TaMnC in I4̄m2 | PET-OMat-S (machine-learned potential) (remark: not the ground state) | lowest optical phonon at the zone centre (negative if imaginary): 131.9 cm⁻¹
PbSrZr₂O₆ in Amm2 | PBE | lattice constant a: 8.348 Å | lattice constant b: 5.901 Å | lattice constant c: 6.016 Å | density: 6.424 g/cm³ | mean distance to the nearest neighbour: 2.142 Å | shortest distance from Pb to another atom: 2.360 Å
LiPdGaF₆ in P3̄1c, +2% biaxial strain in the (0001) plane | SCAN | density of states within about 0.4 eV of the Fermi level: 0.566 states/eV per atom
Fe₃CoPtNi in P4mm | SevenNet-l3i5 (machine-learned potential) (remark: without LO-TO splitting) | highest zone-center phonon: 310 cm⁻¹
ZrSi₅Ge₆ in C2 | PBEsol | volume: 22.5 Å³ per atom
VZn₂Ge in P4/mmm | LDA | magnetic moment: 0.00 μB per atom
ordered CuIn₀.₅Al₀.₅O₂ in C2/m, -1.6% uniaxial strain along [010] | PET-MAD-S 1.6 (machine-learned potential) | energy relative to the unstrained cell: 1.851 meV/atom | uniaxial stress, positive in tension: -3.143 GPa
ZrN in P6₃/mmc | PBEsol | formation energy: -1.93 eV per atom; vs observed: ZrN (fcc metal lattice, Fm-3m): formation enthalpy = -365.3 kJ/mol (298 K)